First-principles data

Formula, Symmetry, Theory, Hole effective mass at 4° from the c axis [mₑ], Hole effective mass along [010] [mₑ], mh* (4° from a*) [mₑ]
In3CrO6, P21/c, r2SCAN+U, 3.7, 3.7, 18